DFT results

With LDA, we obtain for hexagonal KLiS in P6_3/mmc a formation energy of -1.43 eV atom⁻¹.

Calculations on monoclinic AuCa2Zn3 in Cm with PBEsol yield a polycrystalline longitudinal elastic wave velocity v_l of 3.700 km s⁻¹, an aggregate shear-wave velocity V_S of 1.841 km s⁻¹ and an elastic Debye temperature θ_D of 225.2 K.

Calculations on tetragonal MnS2Zn in P-4m2 (cell parameters taken from MnZnSe2) with B1WC yield a highest spin moment of any atom of 4.274 μB.

With HISS+SOC, we obtain for monoclinic Cd2HgSe3 in Cm a V/N of 28.5 Å3/atom.

Calculations on tetragonal Au2CuInSb2 in P-4m2 with PBEsol yield a formation energy of 0.02 eV atom⁻¹.

Calculations on monoclinic Br4InKRb2 in P2/m (uniaxially strained by +2% along [001]) with PBEsol yield a lowest zone-centre optic mode frequency (negative when imaginary) of 28.89 cm⁻¹, a mean electronic dielectric constant ε_∞ of 3.186 and a static refractive index n(0) averaged over directions of 1.785.

Calculations on tetragonal AlRuTi in I4mm with LAK yield a net spin moment of 0.33 μB per atom.

With LDA, we obtain for tetragonal Cr7Mn in I4/mmm (remark: doubtful: the run may have ended in a false, metastable or unconverged electronic or spin state) a density of electronic states g(E) within roughly 0.2 eV on either side of the Fermi level of 1.204 states/eV per atom and a highest spin moment of any atom of 0.000 μB.

Calculations on monoclinic LaMg2O6Ta in P2_1/c with r2SCAN+D3(BJ)-ATM yield an effective mass of electrons of 1.64 m_0.

With vdW-DF3-opt2, we obtain for YSc3In2N6 in P2/m a formation energy of -1.32 eV atom⁻¹.

Calculations on rhombohedral AgBiBr6Na2 in R3 with TASK yield a m_h* (harmonic average over directions) of 0.922 m_0.

Calculations on triclinic In2MgS2Se2 in P1 with PBEsol yield a static dielectric constant κ of 9.4.